transition-state theory on r2SCAN+rVV10 predicts that the reaction MoCl5 → MoCl4* + Cl* at a full inhibitor layer of trimethoxy(propyl)silane (bound by Si(nPr)(OMe)3 → SiC6H15O3* + ½ H2; 1.9 per nm²) on Ru(0001) (clean surface) (supercell area 1.57 nm², p_gas = 10 Pa) (remark: not checked against measurements; an unconfirmed saddle; the inhibitors move aside, over an unknown barrier; the product can fall back, so it assumes a further step that takes 1 s; with estimated vibrations) has a log10 of the net turnover frequency in s⁻¹ at 250 °C, neglecting competing reactions of 0.9, a log10 of the net turnover frequency in s⁻¹ at 400 °C, neglecting competing reactions of 0.8 and a log10 of the net turnover frequency in s⁻¹ at 550 °C, neglecting competing reactions of 0.8. transition-state theory on HSE06-D3(BJ)//r2SCAN+rVV10 predicts that the reaction O-H* + Ru(EtCp)2 → O-Ru(EtCp)* + EtCpH (Ru(EtCp)2 = bis(ethylcyclopentadienyl)ruthenium) at a full inhibitor layer of (dimethylamino)trimethylsilane (bound by SiMe3(NMe2) + H* → SiC3H9* + C2H7N; 2.0 per nm²), less one molecule per cell, on β-Si3N4(0001) with 6.0 OH/nm² and 6.0 NH/nm² (supercell area 1.50 nm², p_gas = 10 Pa) (remark: not checked against measurements; from a constrained structure, not a true saddle; the slab has a lower form; with estimated vibrations) has a log10 of the net turnover frequency in s⁻¹ at 150 °C, neglecting competing reactions of -15.9, a log10 of the net turnover frequency in s⁻¹ at 250 °C, neglecting competing reactions of -11.8 and a log10 of the net turnover frequency in s⁻¹ at 350 °C, neglecting competing reactions of -9.1. transition-state theory on optB88-vdW//r2SCAN+rVV10 predicts that the reaction Ru(tmm)(CO)3 → Ru(tmm)(CO)2* + CO (Ru(tmm)(CO)3 = tricarbonyl(trimethylenemethane)ruthenium) at a full inhibitor layer of (dimethylamino)trimethylsilane (bound by SiMe3(NMe2) + H* → SiC3H9* + C2H7N; 0.7 per nm²) on methylated amorphous SiO2 (a model of SiOCH), with 2.8 Si-CH3 and 1.4 OH per nm² (1.45 nm² cell, gas at 10 Pa) (remark: not checked against measurements; one patch of a glass that a learned potential made; the slab may have a lower form; with estimated vibrations) has a log10 of the net turnover frequency in s⁻¹ at 150 °C, neglecting competing reactions of -14.3, a log10 of the net turnover frequency in s⁻¹ at 250 °C, neglecting competing reactions of -11.7 and a log10 of the net turnover frequency in s⁻¹ at 350 °C, neglecting competing reactions of -9.9. transition-state theory on rev-vdW-DF2//r2SCAN+rVV10 predicts that the reaction HfCp(OMe)3 → Hf(C5H5)(OMe)2* + OMe* (HfCp(OMe)3 = (cyclopentadienyl)trimethoxohafnium) on non-crystalline Al2O3 with 7.2 surface OH groups per square nanometer (supercell area 1.11 nm², p_gas = 10 Pa) (remark: this method missed its lab check on sticking probabilities; a lower path may exist; crowded by its periodic images; one patch of a glass that a learned potential made; the product can fall back, so it assumes a further step that takes 1 s; the slab has a lower form; with estimated vibrations) has a log10 of the net turnover frequency in s⁻¹ at 150 °C, neglecting competing reactions of -5.0, a log10 of the net turnover frequency in s⁻¹ at 250 °C, neglecting competing reactions of -7.6, a log10 of the net turnover frequency in s⁻¹ at 350 °C, neglecting competing reactions of -9.4 and a log10 of the net turnover frequency in s⁻¹ at 450 °C, neglecting competing reactions of -10.7. transition-state theory on HSE06-D3(BJ)//r2SCAN+rVV10 gives the reaction MoCp2H2 → MoH(C5H5)2* + H* (MoCp2H2 = bis(cyclopentadienyl)dihydridomolybdenum) on hydroxylated monoclinic ZrO2 (-111) surface with a bridging OH density of 4.5 nm⁻² (supercell area 1.33 nm², p_gas = 10 Pa) (remark: r2SCAN+rVV10 missed its lab check on sticking probabilities; includes a rearrangement of the surface; the product can fall back, so it assumes a further step that takes 1 s; with estimated vibrations) a log10 of the net turnover frequency in s⁻¹ at 150 °C, neglecting competing reactions of -16.2, a log10 of the net turnover frequency in s⁻¹ at 250 °C, neglecting competing reactions of -13.0, a log10 of the net turnover frequency in s⁻¹ at 350 °C, neglecting competing reactions of -11.6 and a log10 of the net turnover frequency in s⁻¹ at 450 °C, neglecting competing reactions of -11.8. transition-state theory on rev-vdW-DF2//r2SCAN+rVV10 gives the reaction C5H13O2Si* + H* → C3H8 + C2H6O2Si* at a full inhibitor layer of trimethoxy(propyl)silane (bound by Si(nPr)(OMe)3 + H* → SiC5H13O2* + CH4O; 2.0 per nm²) on non-crystalline TiO2 with 4.1 surface OH groups per square nanometer (A = 1.46 nm² per cell) (remark: r2SCAN+rVV10 missed its lab check on layers' densities and losses; a higher saddle may lie on the way; one patch of a glass that a learned potential made; other bonds change too; the loss may only thin the layer) a log10 of the net turnover frequency in s⁻¹ at 150 °C, neglecting competing reactions of -7.5, a log10 of the net turnover frequency in s⁻¹ at 250 °C, neglecting competing reactions of -3.5, a log10 of the net turnover frequency in s⁻¹ at 350 °C, neglecting competing reactions of -0.8 and a log10 of the net turnover frequency in s⁻¹ at 450 °C, neglecting competing reactions of 1.2. transition-state theory on r2SCAN+rVV10 predicts that the reaction [C2H5O]* + Mo(PhEt)2 → [C2H5O]Mo(PhEt)* + PhEt (Mo(PhEt)2 = bis(ethylbenzene)molybdenum) at a full inhibitor layer of ethanol (bound by EtOH → C2H5O* + ½ H2; 5.9 per nm²), less one molecule per cell, on bare Mo(110) (1.54 nm² cell, gas at 10 Pa) (remark: not checked against measurements; a structure isn't fully relaxed; from a constrained structure, not a true saddle; the reference layer relaxed to a lower form; the separated products may be too high; with estimated vibrations) has a log10 of the net turnover frequency in s⁻¹ at 150 °C, neglecting competing reactions of -24.4, a log10 of the net turnover frequency in s⁻¹ at 250 °C, neglecting competing reactions of -20.1 and a log10 of the net turnover frequency in s⁻¹ at 350 °C, neglecting competing reactions of -17.2. transition-state theory on rev-vdW-DF2//r2SCAN+rVV10 predicts that the reaction Mo(MeCp)(CO)2(NO) → Mo(MeCp)(CO)(NO)* + CO* (Mo(MeCp)(CO)2(NO) = dicarbonyl(methylcyclopentadienyl)(nitrosyl)molybdenum) at a full inhibitor layer of acetylacetone (enol) (bound by Hacac → C5H7O2* + ½ H2; 2.7 per nm²) on bare W(110) (1.48 nm² cell, gas at 10 Pa) (remark: not checked against measurements; from a constrained structure, not a true saddle; the final products' energy is unknown; the top may be a constrained point on the way into the layer; with estimated vibrations) has a log10 of the net turnover frequency in s⁻¹ at 150 °C, neglecting competing reactions of -28.4, a log10 of the net turnover frequency in s⁻¹ at 250 °C, neglecting competing reactions of -24.0 and a log10 of the net turnover frequency in s⁻¹ at 350 °C, neglecting competing reactions of -20.9.